DFT results

Task: estimate the ωB97M-V//r2SCAN+rVV10 result for the reaction AlCl3(THF)* + 3 H* (on O) → Al vacancy holding 3 H + AlCl3(THF)(g) at a top Al atom (originally bonded to 3 O) on clean α-Al2O3(0001) (lateral cell area of 1.37 nm²) (remark: not checked against measurements; a state may be metastable).
Answer: desorption energy of the volatile etch product 2.69 eV

Task: estimate the rev-vdW-DF2//r2SCAN+rVV10 result for the reaction Sn(OCH3)4* → Sn vacancy + Sn(OCH3)4(g) at a top Sn atom (originally bonded to 5 O and 1 F) on fluorinated rutile SnO2(110) slab with 9.3 surface F per nm² (lateral cell area of 1.29 nm²) (remark: not checked against measurements; a state may be metastable; sensitive to the slab's thickness).
Answer: desorption energy of the volatile etch product 3.11 eV